Crystal; Space group; System; Theory; Remark; Result
niobium titanium germanide NbTiGe; P-62m; -; r2SCAN+rVV10; doubtful: the average over energy may be far from the value at the Fermi level itself, and can even change the other way; D(E) averaged from about 0.2 eV below to about 0.2 eV above E_F 0.676 states/eV per atom
Ca2NI; P63/mmc; +1% biaxial strain in the (10-10) plane; r2SCAN meta-GGA; -; "unit-cell parameter c 14.66 Å; crystallographic density D_x 3.976 g/cc; mean NN distance 2.691 Å; shortest Ca nearest-neighbour distance 2.486 Å; maximum first-shell bond length around calcium 2.518 Å; strain perpendicular to the (10-10) plane -0.496 %"
magnesium sulfate; Cmcm; at 7.5 GPa; r2SCAN50; -; theoretical electronic band gap 12.1 eV
Mg7Ga; Fm-3m; -; PET-MAD-S 1.6 (machine-learned potential); -; cell volume per atom 22 Å3/atom
Ta4CN; C2/m; -; DFT (PBEsol); -; heat of formation -0.8 eV atom⁻¹
Sn3Ge3Se2S2Te2; Cm; -; PET-OMAD-S (machine-learned potential); -; heat of formation -0.3 eV atom⁻¹
Hf4Mo intermetallic; R-3m; -; DFT (PBEsol); -; theoretical electronic band gap 0.0 eV
AlGa2P2As; P-3m1; -; optPBE-vdW; -; D(E) averaged from about 0.2 eV below to about 0.2 eV above E_F 0.453 states/eV per atom